Simulation summary

Task: estimate the r2SCAN result for Ba2SrPd9 in R-3m.
Answer: E$_{form}$ -0.5 eV atom⁻¹

Task: estimate the r2SCAN+rVV10 result for La$_6$GeSb$_5$ in C2/m, no. 12.
Answer: E$_{form}$ -1.4 eV atom⁻¹

Task: estimate the r2SCAN+rVV10 result for CsLiTiCl$_6$ in P312, no. 149.
Answer: E$_{form}$ -2.1 eV atom⁻¹

Q: What does r2SCAN+U give for Bi$_7$Fe$_3$Ti$_3$O$_{21}$ in Cm, no. 8?
A: The E$_{form}$ is -1.9 eV atom⁻¹.

Q: What does r2SCAN give for CuAg$_{14}$Zn in Amm2, no. 38?
A: The E$_{form}$ is 0.0 eV atom⁻¹.

Q: What does r2SCAN give for La$_7$CoPt$_4$ in Cm, no. 8?
A: The E$_{form}$ is -0.8 eV atom⁻¹.

Task: estimate the r2SCAN result for KNaHfF$_6$ in P$\bar{3}$1c, no. 163.
Answer: E$_{form}$ -3.7 eV atom⁻¹

Task: estimate the r2SCAN result for Zr$_2$ZnGe in P2$_1$/m, no. 11.
Answer: E$_{form}$ -0.7 eV atom⁻¹

Task: estimate the r2SCAN+rVV10 result for Rb$_2$CeU$_2$S$_6$ in C2/m, no. 12.
Answer: E$_{form}$ -1.9 eV atom⁻¹

Task: estimate the r2SCAN+U+rVV10 result for CrSbF10 in P21/c.
Answer: E$_{form}$ -2.4 eV atom⁻¹

Task: estimate the r2SCAN result for Ba$_2$PtO$_4$ in I4/mmm, no. 139.
Answer: E$_{form}$ -2.0 eV atom⁻¹

Q: What does r2SCAN give for NbIr3Al2 in P4/mmm?
A: The E$_{form}$ is -0.9 eV atom⁻¹.